Computed values

Within scalar-relativistic LDA, an isolated pair of neutral B atoms (lowest electronic state found, head-on collision, by centre-of-mass energy) (remark: not checked against measurements) is found to have a r_min at 1000 eV of 0.1618 Å and a r_min at 3000 eV of 0.0777 Å. an isolated pair of neutral C and Rh atoms (lowest electronic state found, head-on collision, by centre-of-mass energy) was studied in scalar-relativistic LDA (remark: not checked against measurements), where its r_min at 1000 eV equals 0.4045 Å and its r_min at 3000 eV equals 0.2614 Å. an isolated pair of neutral Ni and In atoms (lowest electronic state found, head-on collision, by centre-of-mass energy) was studied in scalar-relativistic Hartree-Fock (remark: not checked against measurements), where its r_min at 3000 eV equals 0.4455 Å. an isolated neutral K–Pt atom pair (lowest-energy state found, zero impact parameter, as a function of c.m. collision energy) was studied in scalar-relativistic CCSD(T) (remark: not checked against measurements; lacks spin-orbit coupling, which matters here), where its r_min at 1 eV equals 1.848 Å, its r_min at 3 eV equals 1.740 Å, its r_min at 10 eV equals 1.555 Å, its r_min at 30 eV equals 1.341 Å and its r_min at 100 eV equals 1.081 Å. Within scalar-relativistic CCSD(T), an isolated neutral Be–F atom pair (lowest-energy state found, zero impact parameter, as a function of c.m. collision energy) (remark: not checked against measurements) is found to have a r_min at 1 eV of 0.970 Å, a r_min at 3 eV of 0.936 Å, a r_min at 10 eV of 0.853 Å, a r_min at 30 eV of 0.727 Å, a r_min at 100 eV of 0.538 Å and a r_min at 300 eV of 0.3344 Å. Within scalar-relativistic ωB97M-V, an isolated pair of neutral Ru and Au atoms (lowest electronic state found, head-on collision, by centre-of-mass energy) (remark: not checked against measurements) is found to have a r_min at 1000 eV of 0.738 Å and a r_min at 3000 eV of 0.542 Å. Within scalar-relativistic CCSD(T), an isolated pair of neutral P and Zr atoms (lowest electronic state found, head-on collision, by centre-of-mass energy) (remark: not checked against measurements) is found to have a r_min at 1 eV of 1.730 Å, a r_min at 3 eV of 1.667 Å, a r_min at 10 eV of 1.518 Å, a r_min at 30 eV of 1.301 Å, a r_min at 100 eV of 1.030 Å and a r_min at 300 eV of 0.772 Å. Within scalar-relativistic LDA, an isolated neutral Xe–Ir atom pair (lowest-energy state found, zero impact parameter, as a function of c.m. collision energy) (remark: not checked against measurements) is found to have a r_min at 300 eV of 1.021 Å, a r_min at 1000 eV of 0.766 Å and a r_min at 3000 eV of 0.565 Å. Within scalar-relativistic PBE0, an isolated neutral As–In atom pair (lowest-energy state found, zero impact parameter, as a function of c.m. collision energy) (remark: not checked against measurements) is found to have a r_min at 1000 eV of 0.650 Å and a r_min at 3000 eV of 0.4641 Å. an isolated pair of neutral Sr and Pd atoms (lowest electronic state found, head-on collision, by centre-of-mass energy) was studied in scalar-relativistic LDA (remark: not checked against measurements), where its r_min at 1 eV equals 1.787 Å, its r_min at 3 eV equals 1.716 Å, its r_min at 10 eV equals 1.569 Å, its r_min at 30 eV equals 1.376 Å, its r_min at 100 eV equals 1.130 Å and its r_min at 300 eV equals 0.908 Å. an isolated neutral Mo–I atom pair (lowest-energy state found, zero impact parameter, as a function of c.m. collision energy) was studied in scalar-relativistic ωB97M-V (remark: not checked against measurements), where its r_min at 1 eV equals 2.053 Å, its r_min at 3 eV equals 1.965 Å, its r_min at 10 eV equals 1.784 Å, its r_min at 30 eV equals 1.547 Å, its r_min at 100 eV equals 1.249 Å and its r_min at 300 eV equals 0.972 Å. an isolated neutral Zn–Ga atom pair (lowest-energy state found, zero impact parameter, as a function of c.m. collision energy) was studied in scalar-relativistic Hartree-Fock (remark: not checked against measurements), where its r_min at 1 eV equals 2.200 Å, its r_min at 3 eV equals 1.895 Å, its r_min at 10 eV equals 1.543 Å, its r_min at 30 eV equals 1.265 Å, its r_min at 100 eV equals 1.005 Å and its r_min at 300 eV equals 0.788 Å. an isolated neutral Cl–Os atom pair (lowest-energy state found, zero impact parameter, as a function of c.m. collision energy) was studied in scalar-relativistic PBE0 (remark: not checked against measurements; lacks spin-orbit coupling, which matters here), where its r_min at 1 eV equals 1.687 Å, its r_min at 3 eV equals 1.628 Å, its r_min at 10 eV equals 1.494 Å, its r_min at 30 eV equals 1.301 Å and its r_min at 100 eV equals 1.055 Å. Within scalar-relativistic PBE0, an isolated neutral C–Ne atom pair (lowest-energy state found, zero impact parameter, as a function of c.m. collision energy) (remark: not checked against measurements) is found to have a r_min at 1000 eV of 0.2437 Å and a r_min at 3000 eV of 0.1331 Å. an isolated pair of neutral Ba and Ir atoms (lowest electronic state found, head-on collision, by centre-of-mass energy) was studied in scalar-relativistic CCSD(T) (remark: not checked against measurements; lacks spin-orbit coupling, which matters here), where its r_min at 1 eV equals 1.861 Å, its r_min at 3 eV equals 1.802 Å, its r_min at 10 eV equals 1.673 Å, its r_min at 30 eV equals 1.496 Å and its r_min at 100 eV equals 1.256 Å. an isolated neutral Fe–Rh atom pair (lowest-energy state found, zero impact parameter, as a function of c.m. collision energy) was studied in scalar-relativistic MP2 (remark: not checked against measurements; far from CCSD(T), as second order isn't enough), where its r_min at 10 eV equals 1.356 Å and its r_min at 30 eV equals 1.216 Å. an isolated neutral Zr–Pd atom pair (lowest-energy state found, zero impact parameter, as a function of c.m. collision energy) was studied in scalar-relativistic Hartree-Fock (remark: not checked against measurements), where its r_min at 1 eV equals 2.019 Å, its r_min at 3 eV equals 1.848 Å, its r_min at 10 eV equals 1.616 Å, its r_min at 30 eV equals 1.391 Å, its r_min at 100 eV equals 1.135 Å and its r_min at 300 eV equals 0.912 Å. Within scalar-relativistic r2SCAN, an isolated neutral Zn–W atom pair (lowest-energy state found, zero impact parameter, as a function of c.m. collision energy) (remark: not checked against measurements) is found to have a r_min at 300 eV of 0.872 Å, a r_min at 1000 eV of 0.655 Å and a r_min at 3000 eV of 0.4805 Å. an isolated neutral Be–C atom pair (lowest-energy state found, zero impact parameter, as a function of c.m. collision energy) was studied in scalar-relativistic PBE0 (remark: not checked against measurements), where its r_min at 1000 eV equals 0.1583 Å and its r_min at 3000 eV equals 0.0754 Å. Within scalar-relativistic CCSD(T), an isolated neutral Ge–Br atom pair (lowest-energy state found, zero impact parameter, as a function of c.m. collision energy) (remark: not checked against measurements) is found to have a r_min at 1000 eV of 0.603 Å. an isolated neutral Li–Zr atom pair (lowest-energy state found, zero impact parameter, as a function of c.m. collision energy) was studied in scalar-relativistic r2SCAN (remark: not checked against measurements), where its r_min at 1000 eV equals 0.3106 Å and its r_min at 3000 eV equals 0.1783 Å. Within scalar-relativistic LDA, an isolated pair of neutral B and Au atoms (lowest electronic state found, head-on collision, by centre-of-mass energy) (remark: not checked against measurements) is found to have a r_min at 1000 eV of 0.4264 Å and a r_min at 3000 eV of 0.2792 Å. an isolated neutral Ti–Br atom pair (lowest-energy state found, zero impact parameter, as a function of c.m. collision energy) was studied in scalar-relativistic LDA (remark: not checked against measurements), where its r_min at 1000 eV equals 0.545 Å and its r_min at 3000 eV equals 0.3801 Å. an isolated neutral Sb–Hg atom pair (lowest-energy state found, zero impact parameter, as a function of c.m. collision energy) was studied in scalar-relativistic Hartree-Fock (remark: not checked against measurements), where its r_min at 1000 eV equals 0.774 Å and its r_min at 3000 eV equals 0.569 Å. an isolated neutral Ne–Fe atom pair (lowest-energy state found, zero impact parameter, as a function of c.m. collision energy) was studied in scalar-relativistic LDA (remark: not checked against measurements), where its r_min at 1000 eV equals 0.4033 Å and its r_min at 3000 eV equals 0.2572 Å. an isolated neutral C–Sb atom pair (lowest-energy state found, zero impact parameter, as a function of c.m. collision energy) was studied in scalar-relativistic CCSD(T) (remark: not checked against measurements), where its r_min at 1000 eV equals 0.4299 Å and its r_min at 3000 eV equals 0.2731 Å. Within scalar-relativistic CCSD(T), the isolated neutral Pt–Pt diatomic system (lowest-energy state found, zero impact parameter, as a function of c.m. collision energy) (remark: not checked against measurements) is found to have a r_min at 300 eV of 1.020 Å. Within scalar-relativistic Hartree-Fock, an isolated neutral Mn–Br atom pair (lowest-energy state found, zero impact parameter, as a function of c.m. collision energy) (remark: not checked against measurements) is found to have a r_min at 1 eV of 1.858 Å, a r_min at 3 eV of 1.774 Å, a r_min at 10 eV of 1.588 Å, a r_min at 30 eV of 1.330 Å, a r_min at 100 eV of 1.042 Å and a r_min at 300 eV of 0.801 Å. an isolated pair of neutral Li and Co atoms (lowest electronic state found, head-on collision, by centre-of-mass energy) was studied in scalar-relativistic Hartree-Fock (remark: not checked against measurements), where its r_min at 3000 eV equals 0.1513 Å. Within scalar-relativistic CCSD(T), an isolated neutral Li–W atom pair (lowest-energy state found, zero impact parameter, as a function of c.m. collision energy) (remark: not checked against measurements) is found to have a r_min at 300 eV of 0.532 Å, a r_min at 1000 eV of 0.3483 Å and a r_min at 3000 eV of 0.2189 Å. Within scalar-relativistic Hartree-Fock, an isolated pair of neutral Co and Ag atoms (lowest electronic state found, head-on collision, by centre-of-mass energy) (remark: not checked against measurements) is found to have a r_min at 1000 eV of 0.608 Å and a r_min at 3000 eV of 0.4346 Å. an isolated neutral Ti–Se atom pair (lowest-energy state found, zero impact parameter, as a function of c.m. collision energy) was studied in scalar-relativistic MP2 (remark: not checked against measurements), where its r_min at 1 eV equals 1.693 Å, its r_min at 3 eV equals 1.633 Å, its r_min at 10 eV equals 1.496 Å, its r_min at 30 eV equals 1.296 Å, its r_min at 300 eV equals 0.781 Å and its r_min at 1000 eV equals 0.540 Å.